DFT results

IrAg2F6 in P-31m, Hg(Ag), 1 in every 6 substituted by N12 (remark: doubtful: it includes the strain energy of another functional's geometry) -> substitutional energy 0.14 eV
AsS2 in P2_1, Si(S) (site 1 of 8), 1 in every 16 substituted by r2SCAN+rVV10 -> substitutional energy 2.32 eV
MgGeAs2 in I-42d, Be substituting for Mg, 1 in 10 by PET-OMAD-S (machine-learned potential) -> substitutional energy 0.71 eV
tantalum(IV) sulfide (TaS2) in R-3m, Mg(Ta), 1 in every 8 substituted by TM (remark: doubtful: it includes the strain energy of another functional's geometry) -> substitutional energy 0.61 eV
Cs3MnH5 in I4/mcm, Ba substituting for Cs (8-fold site), 1 in 12 by GGA-PBEsol -> substitutional energy -0.69 eV
Nb7Ti in I4/mmm, Hf(Nb) (site 1 of 3), 1 in every 28 substituted by GGA-PBEsol -> substitutional energy 0.29 eV
LN-type zinc metatitanate, Ca(Zn), 1 in every 8 substituted by r²SCAN -> substitutional energy -3.36 eV
Al2CuCo in Fm-3m, Zn(Cu), 1 in every 8 substituted by r²SCAN (remark: doubtful) -> substitutional energy 0.65 eV
BaMg2Sb2 in C2/c, Te substituting for Sb, 1 in 16 by GAM (remark: doubtful: it includes the strain energy of another functional's geometry) -> substitutional energy -0.24 eV
BiZn2SbO6 in R-3, Se(O), 1 in every 18 substituted by r2SCAN+D3(BJ) (remark: doubtful: it includes the strain energy of another functional's geometry) -> substitutional energy 2.64 eV
EuSeO3Cl in Pnma, Cr(Se), 1 in every 4 substituted by r²SCAN (remark: doubtful: the run may have ended in a false, metastable or unconverged electronic or spin state) -> substitutional energy -2.95 eV
PtIrSi in F-43m, Bi(Si), 1 in every 8 substituted by HSE -> substitutional energy 4.42 eV
InAuNiRh in F-43m, Ga(Au), 1 in every 8 substituted by r²SCAN -> substitutional energy -1.43 eV
Cd7HgS7Se in Cm, Ga substituting for Cd (site 4 of 5), 1 in 14 by PET-OMAD-S (machine-learned potential) -> substitutional energy 0.24 eV
In5Ga2P5As2 in Imm2, Te substituting for As (next to 4 In), 1 in 4 by PET-OMAD-S+D3(BJ) (machine-learned potential) -> substitutional energy 0.22 eV
post-perovskite calcium iridate, S(O) (4-fold site), 1 in every 18 substituted by SevenNet-l3i5 (machine-learned potential) -> substitutional energy 3.31 eV
SnSi6C2Ge5 in P1, P(Ge) (site 1 of 5), 1 in every 10 substituted by r2SCAN+SOC (remark: doubtful: it includes the strain energy of another functional's geometry) -> substitutional energy 0.05 eV
Al2Ga4P3Sb3 in Cm, In(Al) (next to 2 P and 2 Sb), 1 in every 6 substituted by HSE (remark: doubtful: it includes the strain energy of another functional's geometry) -> substitutional energy 0.37 eV
PdTa in P4/nmm, Bi(Pd), 1 in every 16 substituted by BEEF-vdW (remark: doubtful: it includes the strain energy of another functional's geometry) -> substitutional energy 2.27 eV
Al2Ga2InP5 in I-4m2, Cd(Ga), 1 in every 6 substituted by GGA-PBEsol -> substitutional energy 1.46 eV
fergusonite lutetium orthoniobate, Ca(Lu), 1 in every 4 substituted by r²SCAN -> substitutional energy 4.26 eV
Ti2NbMn3 in P4/mmm, Ta substituting for Ti, 1 in 8 by rev-vdW-DF2 (remark: doubtful: it includes the strain energy of another functional's geometry) -> substitutional energy -0.17 eV
Hg3MgS4 in P-43m, P(S), 1 in every 32 substituted by r²SCAN -> substitutional energy 2.06 eV
Ga3AlP3As in Pmm2, Zn substituting for Al, 1 in 4 by r²SCAN -> substitutional energy 1.45 eV
Mg6S5Se in C2/m, As substituting for Se, 1 in 6 by SCAN+rVV10 (remark: doubtful: it includes the strain energy of another functional's geometry) -> substitutional energy 3.08 eV
Al2PAs in P1, Sb(As) (site 4 of 4), 1 in every 8 substituted by GGA-PBEsol (remark: doubtful: it relaxed to a cell whose proportions differ from the given one's by over 8%) -> substitutional energy 1.06 eV
RuTa2 in P-3m1, Au(Ru), 1 in every 12 substituted by r²SCAN -> substitutional energy 1.90 eV
NiB in Cmcm, Sn substituting for Ni, 1 in 12 by GGA-PBEsol -> substitutional energy 5.28 eV
K2SCl6 in Fm-3m, Se(Cl), 1 in every 24 substituted by GGA-PBEsol -> substitutional energy 2.14 eV
monoclinic Cu2SiS3 in Cc, Mo substituting for Si, 1 in 6 by GGA-PBEsol -> substitutional energy 1.27 eV
trichromium dicarbide (Cr3C2) in R-3c, Fe(Cr), 1 in every 24 substituted by PET-OMat-S (machine-learned potential) -> substitutional energy 0.57 eV
Sn3NbS8 in P3m1, I(S) (site 3 of 8), 1 in every 24 substituted by HSE06+D3(BJ) (remark: doubtful: the cells may differ in a second way, such as a distortion that only some of them made, so their differences needn't come from the stated change) -> substitutional energy 0.93 eV